First-principles data

Calculations on the reaction O-WF5* + AlHMe2 → O-WHF4* + AlMe2F (ligand swap with a co-reactant; following O-H* + WF6 → O-WF5* + HF; the grafted W is bonded to one O of the surface) on α-cristobalite SiO₂(101) with 4.9 single Si-OH groups per nm² (in-plane supercell area 1.63 nm²) with HSE06-D3(BJ)//r2SCAN+rVV10 (remark: not checked against measurements) yield an E_ads of the unreacted molecule (negative = bound) of -1.42 eV, an energy change on going from the separated reactants to the separated products of -0.41 eV, a best-site reaction energy including product desorption, from separated reactants to separated products (best of the sites found) of -0.36 eV, an energy of the adsorbed products relative to the separated reactants, before desorption of -1.93 eV and an energy cost of desorbing the gaseous product from the surface of 1.52 eV. With DD-PBE0 on HSE06 geometries, we obtain for a Mg_{Sn} center in rutile SnO₂ (charge -1, spin 1/2, about Cs symmetry, nucleus: Sn with 6 O at 2.01 to 2.14 Å, 2.14 Å from the atom with the most spin) a net unpaired spin inside the atomic Voronoi polyhedron of -0.006 electrons. Calculations on the initial uptake of trimethylgallium after the inhibitor aniline (100 Pa; a full layer wherever it stays) on clean Mo(110) vs. amorphous Al₂O₃ with 7.2 OH/nm² (precursor pressure at the surface 10 Pa) with transition-state theory on rev-vdW-DF2//r2SCAN+rVV10 (no better than guessing on published processes) (remark: this method missed its lab check on sticking probabilities; first steps on ideal surfaces, not a film's selectivity; one patch of a glass that a learned potential made; the slab has a lower form; this approach missed its lab check on selectivity) yield an orders of magnitude by which uptake on Mo(110) is faster than on Al₂O₃ at 150 °C of -16.4, an orders of magnitude by which uptake on Mo(110) is faster than on Al₂O₃ at 250 °C of -14.3 and an orders of magnitude by which uptake on Mo(110) is faster than on Al₂O₃ at 350 °C of -12.5. Calculations on a Ni atom (bonded to 4 C, and to Al and 2 Ru of the surface) of intact adsorbed NiCp2 on bare (110) face of RuAl (adsorbate coverage of 1.00 per nm²) with r2SCAN+rVV10 (remark: partly dissociated, with a bond stretched by over 18%) yield a d_min(Ni–C) of 2.01 Å, a distance from Ni to its farthest bonded C neighbor of 2.26 Å, an adsorbate–surface Ni–Al bond length of 2.38 Å, a smallest r(Ni–Ru) to a substrate atom of 2.48 Å, a maximum bond length r_max(Ni–Ru_surf) of 2.49 Å and a z − z(top heavy atom of the adsorbate-free surface) of 1.9 Å. Calculations on a Mn_{Al} center in wurtzite AlN (P6₃mc) (neutral defect with 4 unpaired electrons, concentration 1 × 10²⁰ cm⁻³, T = 300 K, RTA) with r2SCAN + T-matrix and Boltzmann transport (remark: this method missed its lab check; leaves out scattering by the defect's spin or reorientation) yield a phonon frequency f_50 at 50% of the accumulated κph of 3.3 THz and a phonon MFP Λ at κ_cum/κL = 50% of 320 nm. Calculations on an O atom (of a hydroxyl; neighbours Ga at 1.89 Å (which has 4 O), In at 2.17 Å (5 O); H at 0.977 Å; 0.98 Å from the defect) at interstitial H (charge +1; as a hydroxyl; nearest metals Ga at 2.5 Å, Ga at 2.7 Å, In at 2.8 Å, Ga at 3.3 Å and Ga at 3.9 Å) in amorphous InGaZnO4 of low density (4.75 g/cm³) with HSE06 ΔSCF on r2SCAN geometries (remark: a learned potential made the glass; includes a lasting rearrangement of the glass; without the cell's charged background, about 0.2 eV higher per unit of positive charge) yield a ΔBE(O 1s) relative to the O mean in the defect-free film of 1.46 eV. With r2SCAN + one-dimensional multiphonon theory with HSE06 coupling, we obtain for an Au_{Ga} center in zinc-blende GaP (F4̄3m) (total spin moment of 2 μB in the 0 charge state and 1 μB in the -1 charge state) (remark: the spin is unsure; from an extrapolated curve; other routes probably dominate; such values missed their lab check badly, and real capture can be far faster) a direct non-radiative multiphonon capture cross-section for holes at room temperature, defect initially in charge state -1 of 4.4e-16 cm². Calculations on the O-site Cl dopant in amorphous InGaZnO (In/Ga/Zn = 1/3/6) (at an O site originally bonded to In at 2.12 Å, Zn at 2.15 Å, In at 2.29 Å, In at 2.41 Å, Fermi level at the conduction band minimum, against ½Cl2 and ½O2) with r²SCAN (remark: a learned potential made the glass; not checked against measurements; one site in one model; includes a lasting rearrangement of the glass) yield an energy of formation for charge state +1 of 0.47 eV.